manganese silicon nitride in Pna21, Sb incorporated on the Si sublattice (SbSi), 1 out of 8 by DFT (PBEsol) → substitution energy 5.7 eV
Ge2 Si1 in P3m1, Sb incorporated on the Si sublattice (SbSi) (site 3 of 4), 1 out of 12 by DFT (PBE) (remark: doubtful: it includes the strain energy of another functional's geometry) → substitution energy 0.8 eV
Cs1 O6 Os2 in I41/amd, N incorporated on the O sublattice (NO), 1 out of 24 by r2SCAN meta-GGA → substitution energy 2.2 eV
rock-salt PbSe in Fm-3m, Cl substituting for Se, 1 in 16 by DFT (PBE) → substitution energy -0.3 eV
Al2 Ga1 Sb3 in P3m1, Sn incorporated on the Al sublattice (SnAl) (site 1 of 2), 1 out of 8 by PET-OMat-S (machine-learned potential) → substitution energy 0.6 eV
Ga3Al4As7 in Cm, Mg substituting for Ga (site 2 of 3), 1 in 9 by DFT (PBE) (remark: doubtful) → substitution energy 0.5 eV
ε-tantalum(III) nitride in P-62m, Nb incorporated on the Ta sublattice (NbTa) (3-fold site), 1 out of 18 by PET-OMAD-S (machine-learned potential) → substitution energy 0.0 eV
tin ditelluride in Pa-3, As incorporated on the Te sublattice (AsTe), 1 out of 16 by DFT-LDA (remark: doubtful: it includes the strain energy of another functional's geometry) → substitution energy 0.0 eV
rock salt zirconium(III) nitride in Fm-3m, P incorporated on the N sublattice (PN), 1 out of 16 by DFT-LDA (remark: doubtful: it includes the strain energy of another functional's geometry) → substitution energy 3.9 eV
B1 sodium fluoride, S incorporated on the F sublattice (SF), 1 out of 16 by SevenNet-l3i5 (machine-learned potential) → substitution energy 5.7 eV
B2 IrAl in Pm-3m, Fe substituting for Al, 1 in 16 by DFT (PBEsol) → substitution energy 2.0 eV
geikielite (magnesium titanium trioxide), Sb incorporated on the Ti sublattice (SbTi), 1 out of 8 by DFT (PBE) (remark: doubtful) → substitution energy 6.7 eV
In4 N3 P1 in P-43m, Ge incorporated on the P sublattice (GeP), 1 out of 4 by PBE+D3 → substitution energy 2.2 eV
chalcopyrite copper aluminum selenide, Cl incorporated on the Se sublattice (ClSe), 1 out of 16 by r2SCAN meta-GGA → substitution energy 1.7 eV
cubic strontium titanium trioxide, Zr incorporated on the Ti sublattice (ZrTi), 1 out of 7 by DFT (PBEsol) → substitution energy -0.2 eV
D022 titanium trialuminide, Zr incorporated on the Ti sublattice (ZrTi), 1 out of 9 by SevenNet-l3i5 (machine-learned potential) → substitution energy -0.1 eV
Cu2 Er1 Y1 in Fm-3m, Zn incorporated on the Cu sublattice (ZnCu), 1 out of 16 by DFT (PBEsol) (remark: doubtful) → substitution energy -0.3 eV
Ge3 N8 Si3 in R3, O incorporated on the N sublattice (ON) (next to 3 Si), 1 out of 16 by AM05 (remark: doubtful: it includes the strain energy of another functional's geometry) → substitution energy 0.5 eV
C2 Hf3 N1 in I4/mmm, W incorporated on the Hf sublattice (WHf) (next to 2 C and 4 N), 1 out of 15 by MACE-MPA-0 (machine-learned potential) → substitution energy 3.4 eV
Ge1 O8 Sn3 in Pmmm, P incorporated on the O sublattice (PO) (site 1 of 4), 1 out of 16 by DFT (PBE) → substitution energy 5.4 eV
Ga1 In3 S6 in R3, Sn incorporated on the In sublattice (SnIn) (site 3 of 3), 1 out of 9 by MACE-MPA-0 (machine-learned potential) → substitution energy 0.5 eV
Ag2 Ba1 Sb4 Zr1 in P4mm, Sc incorporated on the Zr sublattice (ScZr), 1 out of 4 by DFT (PBEsol) (remark: doubtful: it includes the strain energy of another functional's geometry) → substitution energy -0.4 eV
C2 Si1 Zr1 in R3m, As incorporated on the C sublattice (AsC) (next to 1 Si), (0001) biaxial strain ε_∥ = +3.6% (ordered-cell indexing), 1 of 14 sublattice sites by DFT-LDA (remark: doubtful: it includes the strain energy of another functional's geometry) → substitution energy 1.4 eV
Mo1 S2 Se2 Ta1 in P3m1, I incorporated on the S sublattice (IS) (next to 3 Ta), 1 out of 8 by optB88-vdW → substitution energy 0.7 eV
Ba2 La1 O6 Sb1 in R-3, Zn incorporated on the La sublattice (ZnLa), 1 out of 4 by BLYP (remark: doubtful: it includes the strain energy of another functional's geometry) → substitution energy 7.4 eV
Mo1 S3 Ta1 Te1 in P3m1, Bi incorporated on the Ta sublattice (BiTa), 1 out of 4 by r2SCAN+D3(BJ)-ATM → substitution energy 4.7 eV
corundum-type diindium trioxide in R-3c, Ge incorporated on the In sublattice (GeIn), 1 out of 12 by r2SCAN meta-GGA → substitution energy 1.4 eV
Ga1 In1 S2 in Pmn21, P incorporated on the S sublattice (PS) (next to 2 Ga and 1 In), 1 out of 16 by DFT (PBEsol) → substitution energy 1.9 eV
Al4 P3 Sb1 in P-43m, Sn incorporated on the Sb sublattice (SnSb), 1 out of 4 by WC (remark: doubtful: it includes the strain energy of another functional's geometry) → substitution energy 1.6 eV
Cd4 S3 Te1 in R-3m, Ga incorporated on the Cd sublattice (GaCd) (next to 6 S), 1 out of 16 by DFT (PBEsol) → substitution energy 0.2 eV
Au1 Fe1 Pd6 in P4/mmm, Zn incorporated on the Au sublattice (ZnAu), 1 out of 4 by PET-OMat-S (machine-learned potential) → substitution energy -1.0 eV
SbSBr in Pnma, As substituting for S, 1 in 8 by PBE+D3(BJ) → substitution energy 1.8 eV